{"formula": "4H-SiC", "sg": "P63mc", "case": "interstitial H, 4H polytype, charge -1, no free-carrier scattering, 1e20 defects/cm³", "xc": "PBEsol (partly with r²SCAN force constants) + T-matrix and Boltzmann transport", "remark": "the same calculation in r2SCAN missed its lab check on dopants that give free carriers; the defect's scattering is probably a little low", "mean phonon-defect scattering rate from the force-constant change alone (2 THz) [ns⁻¹]": 0.13, "mean phonon-defect scattering rate from the force-constant change alone (3 THz) [ns⁻¹]": 0.71, "mean phonon-defect scattering rate from the force-constant change alone (4 THz) [ns⁻¹]": 2.7, "mean phonon-defect scattering rate from the force-constant change alone (6 THz) [ns⁻¹]": 47, "mean phonon-defect scattering rate from the force-constant change alone (8 THz) [ns⁻¹]": 110, "mean phonon-defect scattering rate from the force-constant change alone (12 THz) [ns⁻¹]": 31}
{"formula": "alpha-Al2O3", "sg": "R-3c", "case": "Pb_Al defect, charge +1, defect conc. 1E20 cm-3, w/o free-carrier scattering", "xc": "HSE06 (partly with r²SCAN force constants) + T-matrix and Boltzmann transport", "remark": "the same calculation in r2SCAN missed its lab check on dopants that give free carriers; the defect's scattering is probably a little low", "mean phonon-defect scattering rate from the force-constant change alone (2 THz) [ns⁻¹]": 0.30, "mean phonon-defect scattering rate from the force-constant change alone (3 THz) [ns⁻¹]": 1.7, "mean phonon-defect scattering rate from the force-constant change alone (4 THz) [ns⁻¹]": 6.0, "mean phonon-defect scattering rate from the force-constant change alone (6 THz) [ns⁻¹]": 55, "mean phonon-defect scattering rate from the force-constant change alone (8 THz) [ns⁻¹]": 110, "mean phonon-defect scattering rate from the force-constant change alone (12 THz) [ns⁻¹]": 140}
{"formula": "zinc-blende AlP", "sg": "F-43m", "case": "H_P defect, q = 0, H displaced into an interstitial–vacancy-like geometry, n_def = 1 × 10²⁰ cm⁻³", "xc": "PBEsol (partly with r²SCAN force constants) + T-matrix and Boltzmann transport", "remark": "the same calculation in r2SCAN missed its lab check", "mean phonon-defect scattering rate from the force-constant change alone (1 THz) [ns⁻¹]": 1.1, "mean phonon-defect scattering rate from the force-constant change alone (1.5 THz) [ns⁻¹]": 14, "mean phonon-defect scattering rate from the force-constant change alone (2 THz) [ns⁻¹]": 190, "mean phonon-defect scattering rate from the force-constant change alone (3 THz) [ns⁻¹]": 100, "mean phonon-defect scattering rate from the force-constant change alone (4 THz) [ns⁻¹]": 93, "mean phonon-defect scattering rate from the force-constant change alone (6 THz) [ns⁻¹]": 110}
{"formula": "zinc-blende GeSi", "case": "Cu_i defect, ordered model, q = +1, n_def = 1×10²⁰ cm⁻³, without phonon-carrier scattering", "xc": "PBEsol (partly with r²SCAN force constants) + T-matrix and Boltzmann transport", "remark": "the same calculation in r2SCAN missed its lab check on dopants that give free carriers; the real, disordered material conducts heat much less well", "mean phonon-defect scattering rate from the force-constant change alone (0.5 THz) [ns⁻¹]": 0.0074, "mean phonon-defect scattering rate from the force-constant change alone (1 THz) [ns⁻¹]": 0.15, "mean phonon-defect scattering rate from the force-constant change alone (1.5 THz) [ns⁻¹]": 1.4, "mean phonon-defect scattering rate from the force-constant change alone (2 THz) [ns⁻¹]": 52, "mean phonon-defect scattering rate from the force-constant change alone (3 THz) [ns⁻¹]": 27, "mean phonon-defect scattering rate from the force-constant change alone (4 THz) [ns⁻¹]": 19}
{"formula": "MgO", "sg": "Fm-3m", "case": "interstitial Al, charge +3, no free-carrier scattering, 1e20 defects/cm³", "xc": "r²SCAN + T-matrix and Boltzmann transport", "remark": "this method missed its lab check on dopants that give free carriers; the defect's scattering is probably a little low", "mean phonon-defect scattering rate from the force-constant change alone (2 THz) [ns⁻¹]": 79, "mean phonon-defect scattering rate from the force-constant change alone (3 THz) [ns⁻¹]": 370, "mean phonon-defect scattering rate from the force-constant change alone (4 THz) [ns⁻¹]": 400, "mean phonon-defect scattering rate from the force-constant change alone (6 THz) [ns⁻¹]": 300, "mean phonon-defect scattering rate from the force-constant change alone (8 THz) [ns⁻¹]": 250, "mean phonon-defect scattering rate from the force-constant change alone (12 THz) [ns⁻¹]": 330}
{"formula": "wurtzite GaN", "sg": "P63mc", "case": "Sr_Ga defect, charge -1, defect conc. 1E20 cm-3, w/o free-carrier scattering", "xc": "HSE06 (partly with r²SCAN force constants) + T-matrix and Boltzmann transport", "remark": "the same calculation in r2SCAN missed its lab check on dopants that give free carriers; the defect's scattering is probably a little low; from a small supercell, whose images affect the defect strongly", "mean phonon-defect scattering rate from the force-constant change alone (1 THz) [ns⁻¹]": 0.28, "mean phonon-defect scattering rate from the force-constant change alone (1.5 THz) [ns⁻¹]": 1.7, "mean phonon-defect scattering rate from the force-constant change alone (2 THz) [ns⁻¹]": 7.9, "mean phonon-defect scattering rate from the force-constant change alone (3 THz) [ns⁻¹]": 200, "mean phonon-defect scattering rate from the force-constant change alone (4 THz) [ns⁻¹]": 81, "mean phonon-defect scattering rate from the force-constant change alone (6 THz) [ns⁻¹]": 40}
{"formula": "β-Ga2O3", "sg": "C2/m", "case": "As on O's site, threefold (two tetrahedral Ga neighbors) O site, charge -1, As relaxed off the site, no free-carrier scattering, 1e20 defects/cm³", "xc": "HSE06 (partly with r²SCAN force constants) + T-matrix and Boltzmann transport", "remark": "the same calculation in r2SCAN missed its lab check on dopants that give free carriers; the defect's scattering is probably a little low; the longest shear waves are probably too slow", "mean phonon-defect scattering rate from the force-constant change alone (1 THz) [ns⁻¹]": 1.7}
{"formula": "wurtzite AlN", "sg": "P63mc", "case": "Co_Al defect, charge state -1, 3 unpaired electrons, free-carrier scattering neglected, defect concentration 1 × 10²⁰ cm⁻³", "xc": "r²SCAN + T-matrix and Boltzmann transport", "remark": "this method missed its lab check on dopants that give free carriers; the defect's scattering is probably a little low; leaves out scattering by the defect's spin or reorientation", "mean phonon-defect scattering rate from the force-constant change alone (2 THz) [ns⁻¹]": 0.15, "mean phonon-defect scattering rate from the force-constant change alone (3 THz) [ns⁻¹]": 0.77, "mean phonon-defect scattering rate from the force-constant change alone (4 THz) [ns⁻¹]": 2.7, "mean phonon-defect scattering rate from the force-constant change alone (6 THz) [ns⁻¹]": 44, "mean phonon-defect scattering rate from the force-constant change alone (8 THz) [ns⁻¹]": 78, "mean phonon-defect scattering rate from the force-constant change alone (12 THz) [ns⁻¹]": 65}
{"formula": "zinc-blende BP", "case": "Si_i defect, charge +2, defect conc. 1E20 cm-3, w/o free-carrier scattering", "xc": "PBEsol (partly with r²SCAN force constants) + T-matrix and Boltzmann transport", "remark": "the same calculation in r2SCAN missed its lab check on dopants that give free carriers; from a small supercell, whose images affect the defect strongly; the force constants are rough", "mean phonon-defect scattering rate from the force-constant change alone (1.5 THz) [ns⁻¹]": 0.080, "mean phonon-defect scattering rate from the force-constant change alone (2 THz) [ns⁻¹]": 0.26, "mean phonon-defect scattering rate from the force-constant change alone (3 THz) [ns⁻¹]": 1.5, "mean phonon-defect scattering rate from the force-constant change alone (4 THz) [ns⁻¹]": 5.6, "mean phonon-defect scattering rate from the force-constant change alone (6 THz) [ns⁻¹]": 63, "mean phonon-defect scattering rate from the force-constant change alone (8 THz) [ns⁻¹]": 120}
{"formula": "diamond-cubic Ge", "sg": "Fd-3m", "case": "O_Ge defect, spin-1/2 defects of charge -1 at 1×10²⁰ cm⁻³, off-site O in a vacancy-interstitial-type geometry, free-carrier scattering omitted", "xc": "HSE06 (partly with r²SCAN force constants) + T-matrix and Boltzmann transport", "remark": "the same calculation in r2SCAN missed its lab check on dopants that give free carriers; leaves out scattering by the defect's spin or reorientation; from a small supercell, whose images affect the defect strongly; rough, as an atom is too loosely held to be harmonic", "mean phonon-defect scattering rate from the force-constant change alone (0.5 THz) [ns⁻¹]": 0.26, "mean phonon-defect scattering rate from the force-constant change alone (1 THz) [ns⁻¹]": 86, "mean phonon-defect scattering rate from the force-constant change alone (1.5 THz) [ns⁻¹]": 70, "mean phonon-defect scattering rate from the force-constant change alone (2 THz) [ns⁻¹]": 120, "mean phonon-defect scattering rate from the force-constant change alone (3 THz) [ns⁻¹]": 92, "mean phonon-defect scattering rate from the force-constant change alone (4 THz) [ns⁻¹]": 68}
{"formula": "ZnInGaO4", "sg": "R3m", "case": "Be on In's site, ordered model, charge -1, Be relaxed off the site, no free-carrier scattering, 1e20 defects/cm³", "xc": "r²SCAN + T-matrix and Boltzmann transport", "remark": "this method missed its lab check on dopants that give free carriers; the defect's scattering is probably a little low; the real, disordered material conducts heat much less well", "mean phonon-defect scattering rate from the force-constant change alone (0.5 THz) [ns⁻¹]": 0.018, "mean phonon-defect scattering rate from the force-constant change alone (1 THz) [ns⁻¹]": 0.30, "mean phonon-defect scattering rate from the force-constant change alone (1.5 THz) [ns⁻¹]": 1.6, "mean phonon-defect scattering rate from the force-constant change alone (2 THz) [ns⁻¹]": 7.4, "mean phonon-defect scattering rate from the force-constant change alone (3 THz) [ns⁻¹]": 71, "mean phonon-defect scattering rate from the force-constant change alone (4 THz) [ns⁻¹]": 92}
{"formula": "wurtzite ZnO", "sg": "P63mc", "case": "C on O's site, neutral, 2 unpaired electrons, 1e20 defects/cm³", "xc": "PBEsol (partly with r²SCAN force constants) + T-matrix and Boltzmann transport", "remark": "the same calculation in r2SCAN missed its lab check; leaves out scattering by the defect's spin or reorientation; the change in the bonds probably reaches beyond the atoms calculated; from a small supercell, whose images affect the defect strongly; the longest shear waves are probably too slow", "mean phonon-defect scattering rate from the force-constant change alone (0.5 THz) [ns⁻¹]": 0.075, "mean phonon-defect scattering rate from the force-constant change alone (1 THz) [ns⁻¹]": 0.92}
{"formula": "beta-Si3N4", "case": "La_Si defect, charge state -1, off-site La (interstitial–vacancy-like), free-carrier scattering neglected, defect concentration 1×10²⁰ cm⁻³", "xc": "HSE06 (partly with r²SCAN force constants) + T-matrix and Boltzmann transport", "remark": "the same calculation in r2SCAN missed its lab check on dopants that give free carriers; the defect's scattering is probably a little low; this method makes the pure crystal's conductivity far too high", "mean phonon-defect scattering rate from the force-constant change alone (2 THz) [ns⁻¹]": 2.3, "mean phonon-defect scattering rate from the force-constant change alone (3 THz) [ns⁻¹]": 29, "mean phonon-defect scattering rate from the force-constant change alone (4 THz) [ns⁻¹]": 65, "mean phonon-defect scattering rate from the force-constant change alone (6 THz) [ns⁻¹]": 200, "mean phonon-defect scattering rate from the force-constant change alone (8 THz) [ns⁻¹]": 220, "mean phonon-defect scattering rate from the force-constant change alone (12 THz) [ns⁻¹]": 200}
{"formula": "c-In2O3", "case": "S_O defect, neutral, defect concentration 1 × 10²⁰ cm⁻³", "xc": "PBEsol (partly with r²SCAN force constants) + T-matrix and Boltzmann transport", "remark": "the same calculation in r2SCAN missed its lab check", "mean phonon-defect scattering rate from the force-constant change alone (0.5 THz) [ns⁻¹]": 0.023, "mean phonon-defect scattering rate from the force-constant change alone (1 THz) [ns⁻¹]": 0.36, "mean phonon-defect scattering rate from the force-constant change alone (1.5 THz) [ns⁻¹]": 2.1, "mean phonon-defect scattering rate from the force-constant change alone (2 THz) [ns⁻¹]": 11, "mean phonon-defect scattering rate from the force-constant change alone (3 THz) [ns⁻¹]": 48, "mean phonon-defect scattering rate from the force-constant change alone (4 THz) [ns⁻¹]": 50}
{"formula": "cubic GaAs", "case": "Sn_Ga defect, charge +1, defect conc. 1E20 cm-3, w/o free-carrier scattering", "xc": "HSE06 (partly with r²SCAN force constants) + T-matrix and Boltzmann transport", "remark": "the same calculation in r2SCAN missed its lab check on dopants that give free carriers; the defect's scattering is probably a little low", "mean phonon-defect scattering rate from the force-constant change alone (0.5 THz) [ns⁻¹]": 0.0012, "mean phonon-defect scattering rate from the force-constant change alone (1 THz) [ns⁻¹]": 0.027, "mean phonon-defect scattering rate from the force-constant change alone (1.5 THz) [ns⁻¹]": 0.21, "mean phonon-defect scattering rate from the force-constant change alone (2 THz) [ns⁻¹]": 2.0, "mean phonon-defect scattering rate from the force-constant change alone (3 THz) [ns⁻¹]": 4.9, "mean phonon-defect scattering rate from the force-constant change alone (4 THz) [ns⁻¹]": 0.23}
{"formula": "zinc-blende InP", "case": "H_P defect, q = +2, H relaxed off-site, no electron–phonon scattering, defect density 1e20 cm⁻³", "xc": "r²SCAN + T-matrix and Boltzmann transport", "remark": "this method missed its lab check on dopants that give free carriers; the defect's scattering is probably a little low", "mean phonon-defect scattering rate from the force-constant change alone (0.5 THz) [ns⁻¹]": 0.35, "mean phonon-defect scattering rate from the force-constant change alone (1 THz) [ns⁻¹]": 13, "mean phonon-defect scattering rate from the force-constant change alone (1.5 THz) [ns⁻¹]": 130, "mean phonon-defect scattering rate from the force-constant change alone (2 THz) [ns⁻¹]": 74, "mean phonon-defect scattering rate from the force-constant change alone (3 THz) [ns⁻¹]": 95}
{"formula": "cubic BAs", "case": "Si_B defect, charge +1, defect conc. 1E20 cm-3, w/o free-carrier scattering", "xc": "HSE06 (partly with r²SCAN force constants) + T-matrix and Boltzmann transport", "remark": "the same calculation in r2SCAN missed its lab check on dopants that give free carriers", "mean phonon-defect scattering rate from the force-constant change alone (1.5 THz) [ns⁻¹]": 0.040, "mean phonon-defect scattering rate from the force-constant change alone (2 THz) [ns⁻¹]": 0.14, "mean phonon-defect scattering rate from the force-constant change alone (3 THz) [ns⁻¹]": 1.0, "mean phonon-defect scattering rate from the force-constant change alone (4 THz) [ns⁻¹]": 9.4, "mean phonon-defect scattering rate from the force-constant change alone (6 THz) [ns⁻¹]": 38, "mean phonon-defect scattering rate from the force-constant change alone (8 THz) [ns⁻¹]": 12}
{"formula": "zinc-blende GaSb", "sg": "F-43m", "case": "P_Ga defect, neutral, defect concentration 1 × 10²⁰ cm⁻³", "xc": "r²SCAN + T-matrix and Boltzmann transport", "remark": "this method missed its lab check; rough, as its electronic state depends on the k-points", "mean phonon-defect scattering rate from the force-constant change alone (0.5 THz) [ns⁻¹]": 1.2, "mean phonon-defect scattering rate from the force-constant change alone (1 THz) [ns⁻¹]": 69, "mean phonon-defect scattering rate from the force-constant change alone (1.5 THz) [ns⁻¹]": 94, "mean phonon-defect scattering rate from the force-constant change alone (2 THz) [ns⁻¹]": 43, "mean phonon-defect scattering rate from the force-constant change alone (3 THz) [ns⁻¹]": 13}
{"formula": "C", "sg": "Fd-3m", "case": "Nb_C defect, charge state -1, 2 unpaired electrons, free-carrier scattering neglected, defect concentration 1 × 10²⁰ cm⁻³", "xc": "PBEsol (partly with r²SCAN force constants) + T-matrix and Boltzmann transport", "remark": "the same calculation in r2SCAN missed its lab check on dopants that give free carriers; leaves out scattering by the defect's spin or reorientation; from a small supercell, whose images affect the defect strongly", "mean phonon-defect scattering rate from the force-constant change alone (4 THz) [ns⁻¹]": 1.1, "mean phonon-defect scattering rate from the force-constant change alone (6 THz) [ns⁻¹]": 7.4, "mean phonon-defect scattering rate from the force-constant change alone (8 THz) [ns⁻¹]": 59, "mean phonon-defect scattering rate from the force-constant change alone (12 THz) [ns⁻¹]": 140, "mean phonon-defect scattering rate from the force-constant change alone (16 THz) [ns⁻¹]": 170, "mean phonon-defect scattering rate from the force-constant change alone (24 THz) [ns⁻¹]": 120}
{"formula": "monoclinic ZrO2", "sg": "P21/c", "case": "In_Zr defect, charge -1, defect conc. 1E20 cm-3, w/o free-carrier scattering", "xc": "PBEsol (partly with r²SCAN force constants) + T-matrix and Boltzmann transport", "remark": "the same calculation in r2SCAN missed its lab check on dopants that give free carriers; the defect's scattering is probably a little low; the host's anharmonic force constants fit less well than usual", "mean phonon-defect scattering rate from the force-constant change alone (1.5 THz) [ns⁻¹]": 0.81, "mean phonon-defect scattering rate from the force-constant change alone (2 THz) [ns⁻¹]": 2.6, "mean phonon-defect scattering rate from the force-constant change alone (3 THz) [ns⁻¹]": 17, "mean phonon-defect scattering rate from the force-constant change alone (4 THz) [ns⁻¹]": 29, "mean phonon-defect scattering rate from the force-constant change alone (6 THz) [ns⁻¹]": 30, "mean phonon-defect scattering rate from the force-constant change alone (8 THz) [ns⁻¹]": 47}
{"formula": "monoclinic HfO2", "sg": "P21/c", "case": "Al on Hf's site, charge -1, no free-carrier scattering, 1e20 defects/cm³", "xc": "PBEsol (partly with r²SCAN force constants) + T-matrix and Boltzmann transport", "remark": "the same calculation in r2SCAN missed its lab check on dopants that give free carriers; the defect's scattering is probably a little low; the host's anharmonic force constants fit less well than usual", "mean phonon-defect scattering rate from the force-constant change alone (1.5 THz) [ns⁻¹]": 4.9, "mean phonon-defect scattering rate from the force-constant change alone (2 THz) [ns⁻¹]": 35, "mean phonon-defect scattering rate from the force-constant change alone (3 THz) [ns⁻¹]": 77, "mean phonon-defect scattering rate from the force-constant change alone (4 THz) [ns⁻¹]": 62, "mean phonon-defect scattering rate from the force-constant change alone (6 THz) [ns⁻¹]": 67, "mean phonon-defect scattering rate from the force-constant change alone (8 THz) [ns⁻¹]": 83}
{"formula": "rutile SnO2", "case": "Zr_Sn defect, neutral, defect concentration 1 × 10²⁰ cm⁻³", "xc": "HSE06 (partly with r²SCAN force constants) + T-matrix and Boltzmann transport", "remark": "the same calculation in r2SCAN missed its lab check", "mean phonon-defect scattering rate from the force-constant change alone (1.5 THz) [ns⁻¹]": 0.20, "mean phonon-defect scattering rate from the force-constant change alone (2 THz) [ns⁻¹]": 1.4, "mean phonon-defect scattering rate from the force-constant change alone (3 THz) [ns⁻¹]": 45, "mean phonon-defect scattering rate from the force-constant change alone (4 THz) [ns⁻¹]": 24, "mean phonon-defect scattering rate from the force-constant change alone (6 THz) [ns⁻¹]": 10, "mean phonon-defect scattering rate from the force-constant change alone (8 THz) [ns⁻¹]": 19}
{"formula": "wurtzite BeO", "sg": "P63mc", "case": "P_O defect, charge -1, defect conc. 1E20 cm-3, w/o free-carrier scattering", "xc": "HSE06 (partly with r²SCAN force constants) + T-matrix and Boltzmann transport", "remark": "the same calculation in r2SCAN missed its lab check on dopants that give free carriers; the defect's scattering is probably a little low; the change in the bonds probably reaches beyond the atoms calculated", "mean phonon-defect scattering rate from the force-constant change alone (3 THz) [ns⁻¹]": 0.66, "mean phonon-defect scattering rate from the force-constant change alone (4 THz) [ns⁻¹]": 2.4, "mean phonon-defect scattering rate from the force-constant change alone (6 THz) [ns⁻¹]": 17, "mean phonon-defect scattering rate from the force-constant change alone (8 THz) [ns⁻¹]": 87, "mean phonon-defect scattering rate from the force-constant change alone (12 THz) [ns⁻¹]": 120, "mean phonon-defect scattering rate from the force-constant change alone (16 THz) [ns⁻¹]": 98}